Q: What does r2SCAN+rVV10 give for the etch step F2(g) → F (on a further Si and a further Si) + F (on a further Si), with the surface's Si-Si parted (the first reaction of F2 near the Si-Ge back bond of (*Ge)SiF3; once the site has reacted with 2 F2; Ge in place of two of the site's Si neighbours) on dimer-reconstructed Si(100)-(2×1) surface with each dimer atom capped by one F (1.18 nm² cell) (remark: this method missed its lab check on barriers; another bond may react more easily; the saddle may be that of another motion)?
A: The barrier height measured from the adsorbed state is 0.05 eV, the transition-state energy relative to the separated reactants is -0.13 eV, the activation energy of the reverse reaction is 5.70 eV and the overall barrier (largest rise from any state to a later one) is 0.05 eV.

Q: What does rev-vdW-DF2//r2SCAN+rVV10 give for the reaction O-H* + HfCl4 → O-HfCl3* + HCl (first ligand exchange) on hydroxylated α-Al2O3(1-102), with 4.1 terminal OH and 4.1 bridging OH per nm² (1.22 nm² cell) (remark: r2SCAN+rVV10 missed its lab check on barriers)?
A: The ΔE‡ (from an intermediate) is 1.53 eV, the transition-state energy relative to the separated reactants is -1.65 eV, the barrier for the back reaction out of an intermediate is 1.55 eV and the overall activation energy, largest rise from any state to a later one, with desorption included is 1.60 eV.

Q: What does HSE06-D3(BJ)//r2SCAN+rVV10 give for the reaction GeH4(g) + H* → GeH3* + H2(g) (exchange with a surface group; the molecule's Ge atom gives one of its own H atoms to the leaving group, and takes the surface's) at a surface Si atom on strained Si$_{0.5}$Ge$_{0.5}$(001)-(2×1):H, lattice-matched in plane to Si (strain −2.0%) (2.36 nm² cell) (remark: not checked against measurements; a lower path may exist; one random arrangement of the alloy)?
A: The ΔE‡ (from the adsorbed state) is 2.16 eV, the transition-state energy relative to the separated reactants is 1.84 eV, the barrier for the back reaction of the adsorbed products is 2.32 eV and the overall activation energy, largest rise from any state to a later one, with desorption included is 2.16 eV.

Q: What does rev-vdW-DF2//r2SCAN+rVV10 give for the reaction O-Zr(C5H5)(NMe2)2* + H2O → O-Zr(C5H5)(NMe2)(OH)* + HNMe2 (co-reactant's ligand exchange; following O-H* + ZrCp(NMe2)3 → O-Zr(C5H5)(NMe2)2* + HNMe2; the grafted Zr is bonded to two O of the surface) on hydroxylated ZrO$_{2}$ (monoclinic) ($\bar{1}$11), 4.5 bridging OH/nm^2 (1.33 nm² cell) (remark: r2SCAN+rVV10 missed its lab check on barriers; a higher saddle may lie on the way; the barrier may be largely the molecule's release from another site)?
A: The ΔE‡ (from the adsorbed state) is 1.62 eV, the transition-state energy relative to the separated reactants is 0.59 eV and the barrier for the back reaction of the adsorbed products is 0.82 eV.

Q: What does rev-vdW-DF2//r2SCAN+rVV10 give for the reaction N-H* + SiI4 → N-SiI3* + HI (first ligand exchange) on β-Si$_{3}$N$_{4}$(0001) with mixed NH$_{2}$ (6.0 per nm²) and NH (6.0 per nm²) termination (1.50 nm² cell) (remark: r2SCAN+rVV10 missed its lab check on barriers; a lower path may exist)?
A: The ΔE‡ (from the adsorbed state) is 1.00 eV, the transition-state energy relative to the separated reactants is 0.55 eV, the barrier for the back reaction of the adsorbed products is 1.16 eV and the overall activation energy, largest rise from any state to a later one, with desorption included is 1.00 eV.

Task: estimate the r2SCAN+rVV10 result for the reaction Zr-O + H2O → Zr-OH + H-O of one molecule with one Zr-O bond in ZrSiO$_{4}$ glass (at one 2.02 Å bond picked for a low product, with the attacked Zr bonded to 6 O, and the leaving O to 3 Zr at angles of 92° and 159° to the bond) (remark: barely checked against measurements; a learned potential made the glass; other bonds change too; probably about 0.2 eV too low, to judge by coupled cluster on molecules; the search is unsure in glasses with a metal; includes the molecule's move from another atom, where it may react more easily; the attacked bond doesn't fully break; a higher saddle may lie on the way).
Answer: ΔE‡ relative to the molecule's lowest minimum beside the bond 1.84 eV

Q: What does r2SCAN+rVV10 give for the reaction ZnEt* → Zn* + Et* (further dissociation; following ZnEt2 → ZnEt* + Et*; the grafted Zn is bonded to three Ru of the surface) on bare Ru(0001) surface (1.01 nm² cell) (remark: not checked against measurements)?
A: The activation energy is 0.38 eV and the activation energy of the reverse reaction is 0.49 eV.

Q: What does HSE06-D3(BJ)//r2SCAN+rVV10 give for the reaction Si-H* + SiMe3(NMe2) → Si-SiMe3* + HNMe2 (ligand exchange on a hydrogen-ended surface) on 4H-SiC(0001), with one H on each top Si atom (0.98 nm² cell) (remark: not checked against measurements; on the hexagonally stacked one of this polytype's two terraces)?
A: The ΔE‡ (from the adsorbed state) is 2.71 eV, the transition-state energy relative to the separated reactants is 2.16 eV, the barrier for the back reaction of the adsorbed products is 1.99 eV and the overall activation energy, largest rise from any state to a later one, with desorption included is 2.71 eV.

Task: estimate the ωB97M-V//r2SCAN+rVV10 result for the reaction O-SiMe2(NMe2)* + H2O → O-SiMe2(OH)* + HNMe2 (co-reactant's ligand exchange; following O-H* + SiMe2(NMe2)2 → O-SiMe2(NMe2)* + HNMe2; the grafted Si is bonded to one O of the surface) on non-crystalline SiO$_{2}$ with 4.1 surface OH per nm² (1.45 nm² cell) (remark: r2SCAN+rVV10 missed its lab check on barriers; a higher saddle may lie on the way; one patch of a glass that a learned potential made; the saddle covers only a later part of the step).
Answer: ΔE‡ (from the adsorbed state) 0.68 eV, transition-state energy relative to the separated reactants 0.15 eV, barrier for the back reaction of the adsorbed products 0.94 eV and overall activation energy, largest rise from any state to a later one, with desorption included 0.69 eV

Q: What does optB88-vdW//r2SCAN+rVV10 give for the reaction HBpin → C6H12BO2* + H* (by C-H scission, with the H going to the surface's N; HBpin = pinacolborane) on bare TiN(100) (1.16 nm² cell) (remark: r2SCAN+rVV10 missed its lab check on barriers)?
A: The barrier height measured from the adsorbed state is 1.50 eV and the transition-state energy relative to the separated reactants is -0.09 eV.

Q: What does RPBE//r2SCAN+rVV10 give for the reaction Mg(C5H5)2(g) + H* → MgC5H5* + C5H6(g) (exchange with a surface group; the molecule's C atom bonds to the surface group's H atom, and the rest of the molecule stays on the surface) at a surface N atom on H-terminated AlN(000$\bar{1}$) (H on three top atoms in four, 1.00 nm² cell) (remark: not checked against measurements; crowded by its periodic images)?
A: The ΔE‡ (from an intermediate) is 1.33 eV, the transition-state energy relative to the separated reactants is 1.85 eV and the barrier for the back reaction out of an intermediate is 0.27 eV.

Q: What does rev-vdW-DF2 on r2SCAN+rVV10 geometries give for the reaction Si-Si + HF → Si-F + H-Si of one molecule with one Si-Si bond in a-Si:H with 10 at.% H (H$_{12}$Si$_{108}$ model) (at one 2.43 Å bond picked for a low product, with the attacked Si bonded to 4 Si, and the leaving Si to 4 Si at angles of 62°, 91° and 119° to the bond) (remark: barely checked against measurements; a learned potential made the glass; other bonds change too; probably about 0.2 eV too low, to judge by coupled cluster on molecules; the highest of 2 saddles)?
A: The ΔE‡ relative to the molecule's lowest minimum beside the bond is 0.19 eV.